Simulation summary

r²SCAN gives Ti9O17 (space group C2/m, monoclinic) a bulk modulus of 146 GPa. r²SCAN predicts that NaP3H2 (space group Cc, monoclinic) has a net magnetic moment of 0.00 μB per atom. r2SCAN+rVV10 predicts that ScO(NO3) (space group I4/m, tetragonal) has a volume of 12.5 Å³ per atom. r²SCAN gives the (112) surface of BaAu3Ga4 (space group P4/mmm) a surface energy of 0.76 J/m². r²SCAN predicts that the (150) surface plane of Cr3B4 (space group Immm, orthorhombic) has a work function of 4.87 eV. In the lab, Cr3B4 (Immm) shows a work function of 3.14 eV (298 K). G0W0@r2SCAN (with r2SCAN's spin-orbit coupling added) gives Ba3Co(CN)3 (space group P63/m, hexagonal) a theoretical least direct gap by G0W0 with spin-orbit coupling of 2.00 eV and a theoretical excess of the least direct gap over the band gap by G0W0 with spin-orbit coupling of 0.57 eV. r²SCAN predicts that the (101) surface plane of anti-rutile dititanium nitride has a work function of 3.03 eV. r²SCAN gives Be3B7N7Te3 (space group P-3, trigonal) a theoretical band gap of 2.22 eV. r²SCAN gives Fe3Pd (space group P4/nmm, tetragonal) a bulk modulus of 174 GPa. r²SCAN gives PdAu2Se (space group Cmcm, orthorhombic) a volume of 18.5 Å³ per atom. r²SCAN predicts that AgAl2F7 (space group P-1, triclinic) has a bulk modulus of 69 GPa. r2SCAN+U gives Y18MgMo5O36 (space group P3, trigonal) (remark: the magnetic order is undecided) a largest atomic moment of 1.81 μB, a magnetisation of 0.03 T and a lead of parallel spins over the best other order of 0.0 meV per magnetic atom. B3LYP gives YCu3Al4O12 (space group Im-3, cubic) a theoretical band gap of 3.18 eV. PBE0 predicts that Sc5W2O12 (space group C2/m, monoclinic) (remark: the magnetic order is undecided) has a largest atomic moment of 0.16 μB, a magnetisation of 0.00 T and a lead of parallel spins over the best other order of -1 meV per magnetic atom. r2SCANh gives Li2Ni23O24 (space group P2/m, monoclinic) a density of 6.63 g/cm³ and an energy above competing phases of 32 meV/atom. r2SCAN+rVV10 predicts that CdIn2GeN4 (space group I-42m) has a theoretical band gap of 0.44 eV. HSE gives Ag7CuMnGa7O8S8 (space group P1, triclinic) a theoretical band gap of 0.47 eV. r2SCAN+rVV10 gives the (001) surface of Zr3Ru4Bi (space group P4/mmm) a surface energy of 0.83 J/m². r²SCAN gives the (102) surface plane of TiFeCo2 (space group P4/mmm, tetragonal) a surface energy of 2.49 J/m². HSE gives Ga3BAs4 (space group I-42m, tetragonal) a theoretical least direct gap of 1.64 eV and a theoretical band gap with spin-orbit coupling of 1.48 eV. r²SCAN gives Ba20OTe19 (space group P-1, triclinic) a density of 4.92 g/cm³, an energy above competing phases of 35 meV/atom and a cohesive energy of 4.29 eV/atom. r²SCAN predicts that TiRh11 (space group P-3m1, trigonal) has a formation energy of -0.23 eV per atom. HSE predicts that SrCe2O4 (space group P63/mmc, hexagonal) has a theoretical least direct gap of 2.15 eV and a theoretical band gap with spin-orbit coupling of 2.11 eV. r²SCAN gives the (110) surface plane of LaPtCu4 (space group F-43m, cubic) a work function of 3.40 eV.